DFT results

Compound  Space group  System  Functional  Remark  Result
zinc molybdenum oxide Zn3Mo2O9  P21/m  (10-2) face  r²SCAN  -  surface energy 0.46 J/m²
Re6C3N  P-6m2  no spin  r²SCAN  -  computed band gap 0.00 eV
CsSiTe2  P42/nmc  -  r²SCAN  -  density 3.88 g/cm³; energy above competing phases 28 meV/atom; cohesive energy 3.13 eV/atom
actinium selenide AcSe2  P21/c  -  r2SCAN+rVV10  -  volume 28.4 Å³ per atom
Rh2GeAs  Pmn21  -  r²SCAN  -  density 9.57 g/cm³; energy above competing phases -20 meV/atom; cohesive energy 4.99 eV/atom; states at Fermi level 0.16 per eV per atom
K2Ag  P-3m1  -  r2SCAN+rVV10  -  energy of formation 0.20 eV per atom
lutetium scandium tungsten nitride Lu2Sc4WN8  Cm  -  r²SCAN  -  net moment 0.00 μB per atom
zinc beryllium selenide ZnBe3Se4  Pmn21  (210) face  r²SCAN  -  surface energy 0.46 J/m²
silver copper tantalum telluride AgCu2TaTe4  P-42m  (001) face, slab: large  the study of adsorption in HSE06+D4 (starting from r2SCAN's structures)  -  adsorption energy of CO by HSE06+D4 -0.80 eV
Ti4GeN2  Cmcm  (130) face  r²SCAN  -  surface energy 1.57 J/m²
zinc tantalum niobium oxide ZnTaNbO6  Pbcn  -  HSE06  -  computed band gap 4.44 eV
iron tantalum germanide Fe2TaGe  Fm-3m  -  r²SCAN  -  shear modulus 100 GPa; Young's modulus 256 GPa
titanium vanadium tungsten oxide TiV2WO10  Pc  -  r²SCAN  -  net moment 0.00 μB per atom
Ti2MoTc2Co  P-3m1  -  r²SCAN  -  shear modulus 104 GPa; Young's modulus 269 GPa
gallium tin fluoride GaSnF7  P21  -  r2SCAN+rVV10  -  volume 11.9 Å³ per atom
MnFeCo2  Fm-3m  (331) surface  r²SCAN  -  work function 4.32 eV
lithium copper tantalum sulfide LiCu2TaS4  P-42m  (001) face, against: water  band alignment (HSE06, as a correction to r2SCAN+rVV10)  -  margin for making hydrogen at pH 7 by HSE06 2.44 eV; margin for making oxygen at pH 7 by HSE06 -0.80 eV; limiting margin for splitting neutral water by HSE06 at the most stable face -0.80 eV
Fe4Sr2GeAs3  Pmn21  (010) face  r²SCAN  -  work function 1.37 eV
actinium scandium indium fluoride AcSc7In8F48  R-3  -  r2SCAN0  -  net moment 0.00 μB per atom
barium strontium copper antimonide Ba3Sr3CuSb2  P-62m  -  revTPSS  -  density 4.64 g/cm³; states at Fermi level 0.68 per eV per atom
lithium copper vanadium sulfide Li2CuVS4  I-42m  (101) face  r²SCAN  -  surface energy 0.21 J/m²
wurtzite AlP  P63mc  Mg_Al  the study of a defect (r2SCAN, against HSE06's band edges)  -  defect's formation energy in mid-gap, under the growth that favours it 0.48 eV
BaSnO2  P21/c  In on Sn's site  the study of a defect (r2SCAN, along one configuration coordinate)  -  defect's Huang-Rhys factor 13.8; room-temperature width of the acceptor's emission band 0.48 eV
ZrIn3Sc2CuNa4S12  P2/m  (001) face  the study of adsorption in HSE06 (starting from r2SCAN+rVV10's structures)  -  adsorption energy of CO by HSE06 0.00 eV
lithium protactinium oxide LiPa3O8  I4/mmm  -  r²SCAN  -  bulk modulus 192 GPa
La2InO2  I4/mmm  -  r2SCAN+rVV10  -  energy of formation -2.68 eV per atom
BiTlBe16Cu14Ni4  P4mm  -  PBEsol  -  volume 10.6 Å³ per atom
niobium oxide Nb2O3  P4/mmm  (001) face  r²SCAN  -  surface energy 0.46 J/m²
magnesium nickel tin phosphide Mg15NiSn16P32  P-4  -  r2SCANh  the magnetic order is undecided  net moment 0.03 μB per atom
Y6Hf12Ga4N9  C2/m  (20-1) surface  r²SCAN  -  work function 3.04 eV
AlBeY2BO7  P21  -  r²SCAN  -  volume 10.5 Å³ per atom
Bi2Ge3Se6  P21/m  -  r2SCAN+D4  -  net moment 0.00 μB per atom